θ-aluminium oxide, missing Al atom, charge +1, spin 1, on the Al site with 4 O at a mean 1.77 Å, about C1 symmetry, nucleus: Al with 5 O at 1.79 to 1.95 Å, part of the defect, 3.49 Å from the atom with the most spin; DD-PBE0 on HSE06 geometries (remark: the state is in doubt); ²⁷Al CQ: -8.92 MHz; spin-up minus spin-down electron count in the atom's Voronoi cell: -0.002 electrons
reaction [WO2Cl(OH)(H2O)2] + Cl⁻ + H⁺ ⇌ [WO2Cl2(H2O)2] + H2O in aqueous solution; r²SCAN-D4/SMD//B3LYP-D4 with no outer waters and a literature proton hydration energy (remark: not checked against measurements, and ωB97M-V/SMD's mean absolute error on binding constants is 8.1 log units); logarithmic equilibrium constant log K at 25 °C: 2.4
*SiH2Br2 → *SiH2Br + *Br on TaSi2(10-12) (Si-terminated); r²SCAN+rVV10//rev-vdW-DF2 (remark: not checked against measurements); reaction energy E_rxn, non-interacting separate adsorbates: -0.91 eV
single adatom of Mo on Co(0001) with one quarter of its top-layer sites taken by Mg; RPBE (remark: the adatom is metastable, as it's lower once it enters or rearranges the surface; the added element's arrangement is assumed); d_min(adatom–Co) at the lowest-energy adsorption site: 2.27 Å; adatom height at the lowest-energy site, relative to the outermost atom of the clean surface: 0.84 Å; QTAIM (Bader) charge at the minimum-energy site: -0.22 e; Hirshfeld spin moment (absolute value) of the adsorbed atom at its global-minimum adsorption site: 0.56 μ_B
the gas-phase dissociative ionization e⁻ + HiPr-amd → (CH3)2CHNHC(CH3)NC(CH3)2 + H⁺ + 2 e⁻, parent molecule: N,N'-diisopropylacetamidine; ωB97M-V//ωB97X-D3(BJ); 0 K thermochemical limit for the reaction: 17.17 eV
adsorbate-free Ru (0001) facet, surface Ru atom (bonded to 9 Ru, and to C of the adsorbate; 0.1 Å above the adsorbate-free surface's top heavy atom; one of 2 alike) beside intact adsorbed RuCpEt(CO)2, coverage 0.99 per nm²; r²SCAN ΔSCF on r²SCAN+rVV10 geometries (remark: its lab check passed, but had no case like this; at best metastable, as a reacted form is lower); Ru 3d5/2 BE (vs. EF, one-point calibration to experiment): 279.70 eV; ruthenium 3d5/2 core-electron binding energy shift (ΔCEBE) from the same level in the substrate: -0.30 eV; ΔBE_initial(Ru 3d5/2) vs. substrate peak: -0.27 eV; relaxation contribution to the Ru 3d5/2 chemical shift with respect to the substrate peak: -0.03 eV
ScAl [Pm-3m], stoichiometric crystal; PBEsol + transition-state theory with r²SCAN vibrations (remark: the same calculation in r2SCAN missed its lab check on diffusion in compounds; a lower path may exist); Arrhenius activation energy of the Al net-transport diffusion coefficient (not the tracer one) at 300 °C: 3.08 eV; log10 D_Al (cm²/s) at 100 °C, net transport, not tracer: -40.7; log10 D_Al (cm²/s) at 300 °C, net transport, not tracer: -26.2; log10 D_Al (cm²/s) at 400 °C, net transport, not tracer: -22.2
gas-phase reaction Al(CH3)F2 → AlF2 + CH3; CCSD(T)//PBE0-D3(BJ) (remark: not checked against measurements); ΔHr(T = 298 K): 353.9 kJ/mol
(Re_MoV_S) pair in suspended monolayer 2H-MoS2; hybrid DFT (HSE06); stable defect charge q (EF = midgap): 0.00 e; upper limit of the stable charge-state range: 1 e; minimum stable charge state: -1 e
the aqueous conversion of [Cr(HO2)3(H2O)3] (octahedral, quartet, ligand bound by 3 O, protonated at O ×3) to [Cr(HO2)3(H2O)2] (octahedral, quartet, ligand bound by 3 O and 1 OH, protonated at O ×2 and coordinated O), balanced by liquid water; ligand, in any protonation state: peroxide; ωB97M-V/SMD//B3LYP-D4 with no outer waters (remark: not checked against measurements); standard ΔG at 25 °C: 17.6 kJ/mol
Ca in place of Al at the 180° domain wall on (10-10) in wurtzite AlN, the zigzag inversion boundary IDB*, charge -1, one defect per 185 Å² of wall, wall moving held flat; r²SCAN+rVV10 (remark: not checked against measurements; uncorrected for its images' field, which can attract the wall); migration barrier for the domain-wall step through the defect, easier direction: 5.863 eV; activation energy for the domain wall to step through the defect (harder direction): 6.192 eV; Ea for domain-wall motion past the defect (overall, easy direction): 6.180 eV; overall activation energy for the domain wall to cross the defect, harder direction: 6.192 eV
IrSi [Pnma], O trapped at a vacancy of Ir; PBEsol on rescaled r²SCAN geometries (remark: not checked against measurements); log10 of the vacancy-to-host-atom ratio at which half of the oxygen is trapped at 100 °C: -31.0; log10 of the vacancy-to-host-atom ratio at which half of the oxygen is trapped at 400 °C: -17.2; log10 of the vacancy-to-host-atom ratio at which half of the oxygen is trapped at 800 °C: -10.8
a shorted capacitor of tetragonal (P4mm) PbZr0.5Ti0.5O3 (001) between SrO-ended SrRuO3(001) electrodes, 17 cation planes thick, ending in (Zr,Ti)O2, ordered alloy, cubic perovskite SrRuO3 strained to fit the film, abrupt single-domain model; r²SCAN+rVV10 (remark: not checked against measurements; a band edge is near the Fermi level in r2SCAN+rVV10, so carriers may spill into the film); out-of-plane polarisation P⊥ (film-centre structure, zero field): 67.4 μC cm⁻²
gaseous WO2H⁻, anion of: hydridodioxotungsten; ωB97M-V//ωB97X-D3(BJ) (remark: a ground state's spin is unsure; spin-contaminated); lowest-energy spin multiplicity: 1
aqueous reaction with reactants HF and Si(OH)(NHSiH3)3 and products SiH3(NH2) and SiF(OH)(NHSiH3)2, undissociated molecules at 1 mol/L in pure water, no explicit solvent; ωB97M-V/C-PCM//B3LYP-D4 (remark: checked against only a few measurements); reaction free energy at 25 °C: -76.6 kJ/mol
gaseous GaMe2(NHMe2), name: (dimethylamine)dimethylgallium; ωB97M-V//ωB97X-D3(BJ) (remark: not checked against measurements); first adiabatic ionization energy: 4.71 eV
thermal ALD of MoSi2 on Si-terminated tetragonal MoSi2(112) from MoCl4, then SiH2I2, doses: 10 Pa for 2 s then 100 Pa for 10 s, with 5 s purges; a mean-field microkinetic model on rev-vdW-DF2 (worse than guessing on published processes) (remark: this model missed its lab check; some by-products' volatility is assumed; self-limited growth, off the film's composition); net Mo growth per cycle at 400 °C: 0.17 atoms/nm²; net Si growth per cycle at 400 °C: 0.058 atoms/nm²
interstitial C near the interfaces of SiO2 on 4H-SiC(0001) and (000-1), 4.2 Å into the 4H-SiC from interface 1, the Si face, (0001), of 4H-SiC against SiO2, bonded to 1 C + 2 Si at charge +2, bonded to 1 C + 3 Si at charge -2, Fermi level at the VBM of 4H-SiC, against graphite; DFT (r2SCAN) (remark: one site in one model; its depth differs with its charge; not checked against measurements); E_f (q = -1): 8.07 eV; E_f (q = -2): 10.84 eV
Si(OH)F2-H oxidation at the Si-H bond (oxidant: HO2⁻, solvent: water), 3 further explicit waters, etchant at 1 mol/L, multistep oxidation; LC-ωPBE-D3(BJ)/SMD//B3LYP-D4 (remark: this method missed its lab check); ΔG(separated reactants → reactant complex) at 25 °C: -26.0 kJ/mol; relative Gibbs energy of the intermediate adduct (25 °C, separated reactants taken as zero): -40.5 kJ/mol; ΔG(25 °C) for separated reactants → TS2 (Si–H and O–O cleavage with H–O formation and H transfer): 53.3 kJ/mol; product-complex free energy at 25 °C, referenced to the free reactants: -495.0 kJ/mol
Hf0.5Zr0.5O2, antipolar o-phase (Pbca), Al on 6.25% of cation sites, 1.56% of O sites vacant for charge compensation and another 1.56% of O sites vacant without compensation, stress-free, one quasi-random Hf15Zr15Al2O62 cell; DFT (r2SCAN) (remark: not checked against measurements); energy difference from the polar Pca2_1 phase, E − E(Pca2_1): 10.7 meV per formula unit
gas-phase reaction InH2(NEtMe) → InH(NEtMe) + H; CCSD(T)//PBE0-D3(BJ) (remark: not checked against measurements); bond dissociation enthalpy at 298 K: 301.9 kJ/mol
Cl at the Cu/TiN coincidence phase boundary with (111) planes facing each other and N-terminated TiN, one solute atom per 0.66 nm², matched at 4:3 surface cells, rotated by 30°, TiN strained by -2.4% and -2.4%; DFT (r2SCAN) (remark: not checked against measurements; an idealized interface, with no sites tried inside the TiN); ΔE_seg^s, bulk Cu substitutional site → TiN fracture surface (negative if segregation is favored): -3.86 eV
gaseous SnCl2I2, name: dichlorodiiodotin; ωB97M-V without VV10//ωB97X-D3(BJ) (remark: not checked against measurements); electronic contribution to the mean static polarizability: 20.4 Å^3
bcc Mo Σ33 (33.6°) asymmetric grain boundary (-2 -13 5)/(-3 -3 2) with an O interstitial, site ranked 18 of 90 from the most stable by a learned potential, 0.72 solute atoms per nm²; r²SCAN + Landauer transport (remark: this method missed its lab check on pure metals' clean boundaries); change in specific resistance relative to the clean grain boundary: 0.051 fΩ m²; areal resistance: 0.889 fΩ m²; ⟨R⟩ for electrons impinging from the (-2 -13 5) grain: 52.3 %; ⟨R⟩ for electrons impinging from the (-3 -3 2) grain: 51.6 %; Landauer conductance per unit area: 0.5838 ×10¹⁵ S/m²
θ-CuAl2 (101)[010] symmetric tilt grain boundary with Mg replacing Cu, 4.34 solute atoms per nm²; DFT (r2SCAN) (remark: a lower structure of the clean boundary exists; the solute changed the boundary's structure); minimum Mg–Cu separation: 2.61 Å; minimum Mg–Al separation: 2.75 Å; net atomic charge of the Mg solute from Bader analysis: 1.54 e; grain boundary expansion relative to the clean boundary, measured along the boundary normal: 0.61 Å
t-phase HfO2 (P42/nmc) with 6.25% Sc (cation-site basis) and 1.56% compensating O vacancies (O-site basis), clamped to the polar phase's (111) plane at +3% biaxial strain, in its own lowest orientation, one quasi-random Hf30Sc2O63 cell; DFT (r2SCAN) (remark: not checked against measurements; the tetragonal cell is distorted, and is tetragonal only on average); mean optical dielectric constant: 4.61
bare (110) face of tungsten, (cyclopentadienyl)tris(dimethylamido)hafnium adsorbed on a full inhibitor layer of isopropanol (bound by iPrOH → C3H7O* + ½ H2; 4.0 per nm²), 1.48 nm² cell; rev-vdW-DF2//r²SCAN+rVV10 (remark: not checked against measurements); energy of molecular adsorption, with negative values meaning bound: -0.66 eV
gaseous CrO(OH)⁺, triplet, cation of: hydroxooxochromium; ωB97X-D3(BJ); shortest Cr–O bond length (central atom to ligand): 1.508 Å; center-to-ligand d_max(Cr–O): 1.707 Å; angle subtended at Cr by two O atoms: 139 °
gas-phase reaction BiH2(nPr) → BiH + C3H8; transition-state theory on r²SCAN-D4//PBE0-D3(BJ) (remark: not checked against measurements; the products need a change of spin); log10 of the first-order rate coefficient at the high-pressure limit, in s⁻¹, at 200 °C: -2.2; log10 of the first-order rate coefficient at the high-pressure limit, in s⁻¹, at 300 °C: 0.5; log10 of the first-order rate coefficient at the high-pressure limit, in s⁻¹, at 400 °C: 2.5
alpha-tellurium(IV) oxide, Ge substituting for Te; DD-RSH-CAM (remark: a further charge may be stable); max. stable charge state q: 0.00 e; lowest thermodynamically stable charge state: -2 e
YCo2Si2 [I4/mmm]; RPBE + Boltzmann transport (remark: the same calculation in r2SCAN missed its lab check); electron mean free path λ along a at 295 K, from the ρλ product and the phonon-limited resistivity: 8.81 nm; EMFP at 295 K, ∥ c (ρλ product / phonon-limited resistivity): 10.7 nm; electron mean free path along [100], weighted by contribution to the current, at 295 K: 10.1 nm; current-weighted electron mean free path along the c axis at 295 K: 11.4 nm
bare Cu(111), reaction SiPh(OMe)3 → SiPh(OMe)2* + OMe* (SiPh(OMe)3 = trimethoxy(phenyl)silane), 1.48 nm² cell, gas at 10 Pa; transition-state theory on optB88-vdW//r²SCAN+rVV10 (remark: r2SCAN+rVV10 missed its lab check on sticking probabilities; the product can fall back, so it assumes a further step that takes 1 s); log10 of the net rate per site in s⁻¹ at 150 °C, ignoring competing reactions: -13.3; log10 of the net rate per site in s⁻¹ at 250 °C, ignoring competing reactions: -13.7; log10 of the net rate per site in s⁻¹ at 350 °C, ignoring competing reactions: -14.0; log10 of the net rate per site in s⁻¹ at 450 °C, ignoring competing reactions: -14.1